- K₄P₃ (space group Cmcm), p-type carriers: HSE06 with spin–orbit coupling Seebeck coefficient at 600 K (doping 1e+20 per cm³) 0 μV/K
- Y3Pd2Si3 (space group Cmcm), holes: HSE06 with spin–orbit coupling Seebeck coefficient at 600 K (doping 1e+21 per cm³) 7 μV/K
- Ga₂Th (space group P6/mmm), n-type carriers: HSE06 with spin–orbit coupling Seebeck coefficient at 600 K (doping 1e+18 per cm³) -68 μV/K, Seebeck coefficient at 600 K (doping 1e+19 per cm³) -68 μV/K, Seebeck coefficient at 600 K (doping 1e+20 per cm³) -67 μV/K, Seebeck coefficient at 600 K (doping 1e+21 per cm³) -54 μV/K
- CsSCN (space group Pnma), n-type carriers: HSE06 with spin–orbit coupling Seebeck coefficient at 600 K (doping 1e+18 per cm³) -696 μV/K, Seebeck coefficient at 600 K (doping 1e+19 per cm³) -498 μV/K, Seebeck coefficient at 600 K (doping 1e+20 per cm³) -301 μV/K, Seebeck coefficient at 600 K (doping 1e+21 per cm³) -121 μV/K